Task: estimate the PBEsol+D3(BJ) result for Ga6AlSb2As5 (Cm, no. 8).
Answer: calculated Eg 0.3 eV

Task: estimate the HSE result for Ta2S5 (Cmmm, no. 65).
Answer: calculated Eg 0.0 eV

Task: estimate the HSE06@PBE result for HgZn4S3Se2 (Cm, no. 8) (-2% biaxial strain parallel to (0001)).
Answer: calculated Eg 1.0 eV

Task: estimate the HSE06@PBE result for double perovskite Rb2AgSbBr6 (constrained to the K2AgSbBr6 lattice).
Answer: calculated Eg 1.5 eV

Task: estimate the GGA-PBE result for Fe4Pt3Pd (Cmmm, no. 65) (+0.5% biaxial strain parallel to (010)).
Answer: calculated Eg 0.0 eV

Q: What does DFT-LDA give for Ca6SnGeO2 (P4/mmm) (+2.4% biaxial strain in the (001) plane)?
A: The calculated Eg is 0.0 eV.

Q: What does HSE give for AlB3As4 (P-43m, no. 215) (-4.5% biaxial strain parallel to (001))?
A: The calculated Eg is 1.0 eV.

Task: estimate the r²SCAN result for LiRhAl2 (Fm-3m, no. 225).
Answer: calculated Eg 0.0 eV

Task: estimate the HSE result for an ultrathin sheet of plumbous oxide.
Answer: calculated Eg 3.4 eV

Task: estimate the DFT-LDA result for Na2H2OSe (Pm, no. 6) (under 8 GPa pressure).
Answer: calculated Eg 2.2 eV

Q: What does r²SCAN give for ordered Hf0.5Zr0.5O2 (Pc, no. 7) (-0.8% biaxial strain parallel to (001))?
A: The calculated Eg is 4.5 eV.

Q: What does PBE0 give for indium(II) sulfide (P-6m2, no. 187) (under 1.5 GPa pressure)?
A: The calculated Eg is 2.3 eV.
Measurements on InS (β, orthorhombic, Pnnm) at ambient pressure find a band gap of 2.07 eV (indirect).

Q: What does revTPSS give for SbFeO3 (R3c, no. 161)?
A: The calculated Eg is 1.2 eV.

Task: estimate the HSE result for Al3PAsSb (Imm2, no. 44).
Answer: calculated Eg 1.7 eV

Q: What does GGA-PBE give for Al3AsSb2 (P3m1, no. 156) ([11-20] axis strained uniaxially by -1.5%) (remark: doubtful: the gap is so narrow that the bands may be crossed or inverted)?
A: The calculated Eg is 0.1 eV.

Task: estimate the DFT-LDA result for NaCl-type silver monochloride (-0.5% biaxial strain parallel to (001)).
Answer: calculated Eg 0.6 eV
Measurements on unstrained AgCl (Fm-3m) find a band gap of 3.2 eV (298 K).

Q: What does HSE06@PBE give for ordered Sn0.5Si0.5O2 (P21, no. 4)?
A: The calculated Eg is 4.9 eV.

Task: estimate the GGA-PBEsol result for Ag2CuSn (P21/m) (+0.5% uniaxial strain along [001]).
Answer: calculated Eg 0.0 eV

Task: estimate the B3LYP result for CdHgSeTe (I-4m2, no. 119) (remark: doubtful: the run may have ended in a false, metastable or unconverged electronic or spin state).
Answer: calculated Eg 0.4 eV

Q: What does LAK give for an ultrathin sheet of AgInI2 (-0.8% uniaxial strain along the shortest lattice vector)?
A: The calculated Eg is 2.5 eV.

Q: What does DFT-LDA give for ordered Sn0.4375Ge0.1875Si0.375 (Pm, no. 6)?
A: The calculated Eg is 0.0 eV.

Q: What does HSE06@PBE give for AsTaO4 (Cmmm, no. 65)?
A: The calculated Eg is 1.9 eV.

Q: What does HSE06@PBE give for Li2GeWO6 (R-3, no. 148) (+3.6% (10-10) biaxial strain, out-of-plane dimension fixed)?
A: The calculated Eg is 3.8 eV.

Task: estimate the GGA-PBEsol result for TaWMo (Fmm2, no. 42) (-0.8% biaxial strain parallel to (001)).
Answer: calculated Eg 0.0 eV